Computed values

compound  space group  system  theory  remark  result  measured
gamma2-Mn5Al8  R3m, rhombohedral  -  PBEsol+DMFT  -  largest screened d-shell local moment in the paramagnetic phase 2.328 μB; maximum short-time (τ = 0) d-shell moment 2.858 μB  -
monoclinic Cd2Hg2MgZn5Se10  Pm, monoclinic  -  DFT-PBEsol  -  volumetric mass density 5.828 g/cm^3; average nearest-neighbor distance 2.505 angstrom; lattice parameter a 7.158 angstrom; unit-cell parameter b 4.136 angstrom; lattice constant c 17.17 angstrom; lattice angle β of the conventional cell 98.00 deg  -
β-TaNO  -  Mg_Ta, 1-in-8 replacement  HSE03  doubtful: the cells may be in different spin or electronic states, so their differences needn't come from the stated change  theoretical largest energy gap near the Fermi level 1.208 eV; theoretical energy of the lowest unoccupied state relative to the highest occupied state 1.208 eV  undoped TaNO (P21/c): band gap 2.5 eV
triclinic CuN3C3H4Cl  P-1, triclinic  neutral C_i, 24-atom host supercell  HSE06+D3(BJ)  doubtful  theoretical largest energy gap near the Fermi level 1.857 eV  -
orthorhombic La3Zn2Ga  Cmmm, orthorhombic  (100) slab, 10.5 Å thick layer  mBEEF  -  E_vac − E_F 2.93 eV  -
Hf3Zr2SSe9  P3m1  neutral Se vacancy (site 7 of 9), 45-atom cell  r2SCAN+D3(BJ)  -  avg. 1NN radial relaxation around the defect (+ outward, − inward) 0.330 angstrom; largest displacement of a host atom 0.354 angstrom  -
Heusler Co2MnGa  -  Al_Mn, 1-in-8 replacement  BEEF-vdW  -  electronic density of states near the Fermi level (within about 0.4 eV) 0.783 states/eV per atom; spin polarization near E_F 38.18 %; total spin moment m_s of the cell 29.41 μB; largest single-site spin moment (m_max) 2.847 μB  -
monoclinic Nb8V2Mo  C2/m, monoclinic  (100) slab, 7.5 Å thick layer  hybrid DFT (HSE06)  -  theoretical energy gap 0.00 eV  -
monoclinic La2PdGe2  C2/m, monoclinic  neutral H_i, 30-atom host supercell  r2SCAN+SOC  -  electronic density of states near the Fermi level (within about 0.4 eV) 0.491 states/eV per atom  -
Ta5NbC3Se6  Cm  -  rVV10  -  mean atomic volume 17.9 Å³ per atom  -
2H-tungsten telluride  -  nanosheet, 2 monolayers  r2SCAN+rVV10  -  average nearest-neighbor distance 2.726 angstrom; z_max − z_min of the atomic positions 10.74 angstrom; mean layer spacing 7.135 angstrom  -
Ruddlesden–Popper Ba3Sn2O7  -  In_Sn, 1-in-4 replacement  N12-SX  -  theoretical largest energy gap near the Fermi level 3.174 eV; theoretical energy of the lowest unoccupied state relative to the highest occupied state 0.152 eV; total spin moment m_s of the cell 0.999 μB; largest single-site spin moment (m_max) 0.453 μB  -